DFT results

- AlCo2Si (Fm-3m), alternating spin-up and spin-down (110) planes: HSEsol total magnetic moment per atom 0.0 μ_B/atom
- Co2Pt2Cu3 (I4mm): SOGGA total magnetic moment per atom 0.6 μ_B/atom
- FeIr3 (Pm-3m): MS2 (remark: doubtful: the cell isn't fully relaxed) total magnetic moment per atom 0.8 μ_B/atom
- NiFe3Co4 (P-4m2): DFT-PBEsol total magnetic moment per atom 1.8 μ_B/atom